| formula | system | functional | shortest Rh-Rh bond length at the adsorbate/surface interface [Å] | nearest-neighbour C_ads–Rh_surf distance [Å] | r_max(Rh–C), adsorbate-internal bonds [Å] | longest C-C bond length in the adsorbate [Å] |
|---|---|---|---|---|---|---|
| Rh(MeCp)(chd) adsorbed on Rh(211) precovered with 7.3 CO per nm² | 1.78 nm² cell, chd: 1,3-cyclohexadiene | rev-vdW-DF2 | 2.62 | 2.14 | 2.42 | 1.54 |